First-principles data

According to optB88-vdW//r2SCAN+rVV10, the reaction O-[C6H12BO2]* + Hf(NMe2)4 → O-Hf(NMe2)3* + [C6H12BO2]NMe2 (Hf(NMe2)4 = tetrakis(dimethylamido)hafnium) at a full inhibitor layer of pinacolborane (bound by HBpin + H* → BC6H12O2* + H2; 3.3 per nm²) on a-HfO2 slab with 6.7 surface OH per nm² (1.19 nm² of surface per supercell) (remark: not checked against measurements; from a constrained structure, not a true saddle; one patch of a glass that a learned potential made) has an apparent barrier (transition state vs. separated reactants) of 5.82 eV and an activation energy from the adsorbed state of 6.76 eV. According to transition-state theory on r2SCAN+rVV10, the reaction MoCl5 → MoCl4* + Cl* at a full inhibitor layer of phenylphosphonic acid (bound by PhPO3H2 → PC6H6O3* + ½ H2; 2.0 per nm²), less one molecule per cell, on bare Mo(110) (1.54 nm² cell, gas at 10 Pa) (remark: not checked against measurements; the product can fall back, so it assumes a further step that takes 1 s; with estimated vibrations) has a log10 of the net rate per site in s⁻¹ at 250 °C, for this reaction in the absence of competing ones of -0.8, a log10 of the net rate per site in s⁻¹ at 400 °C, for this reaction in the absence of competing ones of -0.6 and a log10 of the net rate per site in s⁻¹ at 550 °C, for this reaction in the absence of competing ones of -0.5. At the RPBE//r2SCAN+rVV10 level, H2O adsorbed on a full inhibitor layer of 1-hexyne (bound by BuCCH → C6H9* + ½ H2; 6.1 per nm²) on clean (111) facet of Cu (1.48 nm² of surface per supercell) (remark: r2SCAN+rVV10 missed its lab check on layers' densities and losses; includes a rearrangement of the surface) shows an adsorption energy for molecular (undissociated) adsorption, negative if favorable of 0.77 eV. At the r2SCAN+rVV10 level, MoO2Cl2 adsorbed on 2×1-reconstructed Ge(100) with both atoms of each dimer terminated by one H apiece (1.28 nm² of surface per supercell) shows a dipole moment change per cell upon adsorption (positive end outward = positive) of -0.07 e Å, an adsorption-energy ZPE correction of 0.01 eV and a harmonic entropy change of adsorption, ΔS_ads(250 °C, 1 bar) of -162 J/(mol K). At the transition-state theory on optB88-vdW//r2SCAN+rVV10 level, RuO4 adsorbed on a full inhibitor layer of 1-hexyne (bound by BuCCH → C6H9* + ½ H2; 5.6 per nm²) on clean TiN(100) surface (1.78 nm² of surface per supercell) (remark: not checked against measurements; it binds more strongly between the inhibitors; its electronic state is in doubt; the adsorbed precursor is ionized, so this holds only at about one per cell; with estimated vibrations) shows an Arrhenius activation energy Ea,des for desorption of the intact molecule, T = 250 °C of 0.73 eV, a 150 °C rate constant for desorption as the intact molecule, as log10(k/s⁻¹) of 6.7, a 250 °C rate constant for desorption as the intact molecule, as log10(k/s⁻¹) of 8.3 and a 350 °C rate constant for desorption as the intact molecule, as log10(k/s⁻¹) of 9.5. At the r2SCAN+rVV10 level, tricarbonyl(trimethylenemethane)ruthenium adsorbed on a full inhibitor layer of aniline (bound by aniline + OH* → C6H6N* + H2O; 4.3 per nm²) on a-InGaZnO4 slab with 6.9 surface OH per nm² (1.16 nm² of surface per supercell) (remark: not checked against measurements; one patch of a glass that a learned potential made; the slab has a lower form) shows an adsorption energy for molecular (undissociated) adsorption, negative if favorable of -0.58 eV. According to ωB97M-V//r2SCAN+rVV10, the reaction O-H* + Ru(EtCp)(dmpd) → O-Ru(dmpd)* + EtCpH (Ru(EtCp)(dmpd) = (2,4-dimethylpentadienyl)(ethylcyclopentadienyl)ruthenium) on hydroxylated monoclinic ZrO2(-111), with 4.5 bridging OH per nm² (1.33 nm² cell) (remark: r2SCAN+rVV10 missed its lab check on barriers; crowded by its periodic images) has an activation energy from the adsorbed state of 2.29 eV and an apparent barrier (transition state vs. separated reactants) of 1.14 eV. According to transition-state theory on r2SCAN+rVV10, the reaction Ru(PhEt)(Et-chd) → Ru(PhEt)* + Et-chd (Ru(PhEt)(Et-chd) = (1-ethyl-1,4-cyclohexadiene)(ethylbenzene)ruthenium) on amorphous MoO3, OH coverage 4.1 nm⁻² (native MoOx model) (lateral cell area 1.46 nm², under 10 Pa of gas) (remark: this method missed its lab check on sticking probabilities; a lower path may exist; an upper limit; from a constrained structure, not a true saddle; its electronic state is in doubt; one patch of a glass that a learned potential made; with estimated vibrations) has a log10 of the net rate per site in s⁻¹ at 150 °C, for this reaction in the absence of competing ones of -0.5, a log10 of the net rate per site in s⁻¹ at 250 °C, for this reaction in the absence of competing ones of 2.1, a log10 of the net rate per site in s⁻¹ at 350 °C, for this reaction in the absence of competing ones of 3.7 and a log10 of the net rate per site in s⁻¹ at 450 °C, for this reaction in the absence of competing ones of 4.0.